## α-SnO in P4/nmm, Sr-for-Sn substitution (Sr_Sn), Δμi = 0 for all elements, relative to the elemental phases
hybrid DFT (HSE06) results
remark: an unsure finite-size correction; not checked against measurements
formation energy for EF in the middle of the band gap: -3.07 eV
favored charge state for the Fermi level at the gap center: 0.00 e
formation energy E_f of the defect with charge 0 for a Fermi level at the top of the valence band: -3.07 eV

## clean RuAl(110), surface Ru atom (bonded to 6 Al and 4 Ru, and to Br of the adsorbate; level with the adsorbate-free surface's top heavy atom; one of 3 alike) beside reacted SiBr4 (split into BrSi (on Ru), 2 × Br (on Al and Ru) and Br (on Ru)), surface coverage 1.00 nm⁻²
PBEsol ΔSCF on r2SCAN+rVV10 geometries results
remark: its lab check passed, but had no case like this; other products may be lower
ΔBE(Ru 3d5/2) vs. the substrate peak: 0.06 eV

## the gas-phase dissociation SiMe3(NiPr2)⁺ → SiMe3⁺ + NiPr2
ωB97M-V//ωB97X-D3(BJ) results
remark: not checked against measurements
dissociation energy D_0: 2.83 eV

## S substituting for Sc at the metastable form of the coincidence interface of Al3Sc(111) with N-terminated wurtzite AlN(000-1), A = 1.16 nm² per solute, coincidence lattice of 4:13 surface meshes, azimuthal rotation 13.9°, AlN strained by 3.2% and 3.2%
DFT (r2SCAN) results
remark: not checked against measurements; an idealized interface, with no sites tried inside the AlN; the clean interface may be only metastable; the solute relaxes over 1 Å off that site
minimum segregation energy over all sites, relative to a substitutional site in bulk Al₃Sc (negative if bound): -3.64 eV